Computed values

compound & space group & method & remark & result \\
\hline
monolayer PdSe2 on TiSe2 & - & r2SCAN+rVV10 with HSE06 band edges & this method failed a lab check: a barrier's change between two contacts, against spectra & electron barrier height 1.59 eV; hole barrier height 0.652 eV \\
P63mc ZnO(11-20) on Fm-3m CaF2(110), fit 3 & - & r2SCAN+rVV10 & - & work of separation per unit area 0.693 J/m²; shortest interatomic distance across the interface 1.98 angstrom; interface dipole 1.11 eV \\
cubic MgS(100)/orthorhombic BiGaO3(100) heterojunction, fit 2 & - & r2SCAN+rVV10 with HSE06 band edges & - & ΔEv (MgS relative to BiGaO3) 1.11 eV; ΔEc (MgS relative to BiGaO3) 2.00 eV \\
LuYO3 & P63/mmc & HSE06 hybrid DFT & - & calculated band gap 4.8 eV \\
AlAsSb (Sb fraction 0.625)/CdSe heterojunction on a (110) ZnTe substrate & - & HSE06 with spin–orbit coupling & this method failed a lab check: barrier for electrons & ΔEc (CdSe relative to AlAs0.375Sb0.625) -1.14 eV \\
F-43m BP(110) on R-3c LaAlO3(10-14) & - & r2SCAN+rVV10 & - & work of separation per unit area 1.84 J/m²; shortest interatomic distance across the interface 1.49 angstrom; interface dipole 1.74 eV \\
Pm-3m YMg(100) on Pm-3m BaSnO3(100) & - & r2SCAN+rVV10 & this method failed a lab check: work of separation & work of separation per unit area 4.81 J/m² \\
cubic LiZn(111)/cubic Cu(111) & - & r2SCAN+rVV10 & - & work of separation per unit area 2.00 J/m²; shortest interatomic distance across the interface 2.39 angstrom; contact potential difference Φ(LiZn) − Φ(Cu) -1.99 eV \\
cubic LiCl(100)/cubic BeSe(100) & - & r2SCAN+rVV10 & - & work of separation per unit area 0.602 J/m²; shortest interatomic distance across the interface 2.12 angstrom; interface dipole -1.86 eV \\
F-43m ZnSe(100) on Fm-3m CaS(100) & - & r2SCAN+rVV10 & - & work of separation per unit area 0.809 J/m²; shortest interatomic distance across the interface 2.38 angstrom; interface dipole 1.30 eV \\
cubic KMgF3(100)/cubic BaO(100) & - & r2SCAN+rVV10 & - & work of separation per unit area 1.88 J/m²; shortest interatomic distance across the interface 2.06 angstrom; interface dipole 1.37 eV \\
cubic Ni(100)/cubic HfMo2(100) & - & r2SCAN+rVV10 & - & work of separation per unit area 4.92 J/m²; shortest interatomic distance across the interface 2.44 angstrom; contact potential difference Φ(Ni) − Φ(HfMo2) 1.41 eV \\
I-42d MgGeP2(110) on Pm-3m SrTiO3(110) & - & r2SCAN+rVV10 with HSE06 band edges & - & ΔEv (MgGeP2 relative to SrTiO3) 2.95 eV; ΔEc (MgGeP2 relative to SrTiO3) 1.70 eV \\
cubic ScSe(100)/cubic KF(100), fit 2 & - & r2SCAN+rVV10 & - & shortest interatomic distance across the interface 2.14 angstrom; interface dipole 3.21 eV \\
MgWO4(010)–W(110) interface & - & r2SCAN+rVV10 & this method failed a lab check: a work of adhesion's change between two substrates & interface separation energy 1.17 J/m²; metal–substrate work of adhesion Wa (not exceeding 2σ_metal) 1.17 J/m²; contact angle θ 134 ° \\
P-3m1 Sc2C(0001) on Fm-3m CaF2(111) & - & r2SCAN+rVV10 with HSE06 band edges & this method failed a lab check: a barrier's change between two metals on one substrate & electron barrier height 1.53 eV; hole barrier height 7.97 eV \\